Computed values

Formula; Space group; Theory; Resistivity at 300 K [μΩ cm]; experimental value
SrPdSn3; I4mm; PBEsol with spin–orbit coupling; 24.0; -
LaIr2Si2; P4/nmm; r2SCAN; 47.0; -
Zr5GeSb3; P6_3/mcm; PBEsol with spin–orbit coupling; 62.0; -
Mo2C; P-31m; r2SCAN; 49.0; Mo2C (phase not stated): resistivity = 97 μΩ cm
Co3Ru; P-6m2; PBEsol; 16.0; -
CoAl6Ge2; P-62m; r2SCAN; 14.0; -
CaIr2Ge2; I4/mmm; PBEsol with spin–orbit coupling; 17.0; -
α-MgPd3; I4/mmm; r2SCAN; 18.0; -
Ti2SbP; P63/mmc; PBEsol with spin–orbit coupling; 31.0; -
Pt3Te2; R32; PBEsol with spin–orbit coupling; 23.0; -
Sc3Mg4Al; Immm; r2SCAN; 28.0; -
CeRh3; Pm-3m; PBEsol with spin–orbit coupling; 12.0; -
Zr2NiAsP; P6_3/mmc; r2SCAN; 43.0; -
Fe7Co; Immm; PBEsol; 8.3; -
NdSb2; Cmce; r2SCAN; 38.0; -
ordered Hf0.25Zr0.75C; Pm-3m; r2SCAN; 18.0; -
Hf2ZrN; Cmmm; PBEsol with spin–orbit coupling; 23.0; -
PrTl; Pm-3m; r2SCAN; 38.0; -
Y5SbP4; R-3m; r2SCAN; 35.0; -
Sc6Ru5Si; Cmmm; r2SCAN; 13.0; -
Ir3Cu; R-3m; PBEsol with spin–orbit coupling; 8.7; -
LaPdAg2; Cmcm; r2SCAN; 26.0; -
YB2C2; P4/mbm; r2SCAN; 17.0; -
TbNiGe3; Cmmm; r2SCAN; 29.0; -